Crystal, Space group, Case, Method, Remark, Result
pair of neutral Ge and Nb atoms in vacuum, -, "spin-polarized (unrestricted), lowest state found", scalar-relativistic r2SCAN, -, expectation value of S² (0.7 Å apart) 0.75; expectation value of S² (0.8 Å apart) 0.75; expectation value of S² (0.9 Å apart) 0.75; expectation value of S² (1 Å apart) 0.75; expectation value of S² (1.1 Å apart) 0.75; expectation value of S² (1.2 Å apart) 3.76
4H-CSi, -, "nearest-neighbor V_C–N_C pair, 4H polytype, charge 0, Cs symmetry, atom: the defect's N, with 3 Si as neighbours", DFT (r2SCAN), -, "on-site force constant (stiffest axis, with all other atoms held) 26.1 eV/Å²; on-site force constant (middle axis, with all other atoms held) 25.3 eV/Å²; on-site force constant (softest axis, with all other atoms held) 10.4 eV/Å²"
polar o-phase (Pca21) Hf0.5Zr0.5O2(001) with VN(110) top and bottom contacts shorted together, -, "8 cation planes thick, ordered alloy, rock-salt VN strained to fit the film, single domain, polarization counted from cubic fluorite", r2SCAN+rVV10, not checked against measurements, mean out-of-plane polar cation-anion offset in the bulk 0.29 Å
Ni2Si, No. 62, "Ni_i, Ni-Ni dumbbell on the Ni site, approximately along ⟨010⟩", r2SCAN + dilute-defect thermodynamics with r2SCAN vibrations, not checked against measurements, log10 of the equilibrium concentration per lattice site at 400 °C (stoichiometric crystal) -22.0; log10 of the equilibrium concentration per lattice site at 400 °C (0.2 at.% excess Ni) -20.5; log10 of the equilibrium concentration per lattice site at 400 °C (0.2 at.% excess Si) -26.3